Calculated properties

With r2SCAN, we obtain for Co8NiCu6 [P-3m1] a bulk modulus of 192 GPa.

With LDA, we obtain for Ta6Pd16Al7 [Fm-3m] a bulk modulus of 209 GPa.

Calculations on Re2Au7Al2Si2 [I4/mmm] with r2SCAN yield a bulk modulus of 175 GPa.

With r2SCAN, we obtain for Hf2SnN MAX phase [P63/mmc] a bulk modulus of 161 GPa.

Calculations on TbPtSn [P-62m] with PBEsol yield a bulk modulus of 122 GPa.

Calculations on Ca6GeAsN2 [P42/mnm] with r2SCAN yield a bulk modulus of 64 GPa.

With r2SCAN, we obtain for Ni2Zn3Ga [P-3m1] a bulk modulus of 144 GPa.

With r2SCAN, we obtain for Y8O10(O2)F2 [C2/m] a bulk modulus of 149 GPa.

With r2SCAN, we obtain for GdMg11Si12O35N [Pm] a bulk modulus of 220 GPa.

With r2SCAN+rVV10, we obtain for Y6In2N [Fm-3m] a bulk modulus of 65 GPa.

With r2SCAN, we obtain for Sr2Cu2ThS5 [C2/m] a bulk modulus of 52 GPa.

Calculations on ZnBeTe2 [Pmn21] with r2SCAN yield a bulk modulus of 54 GPa.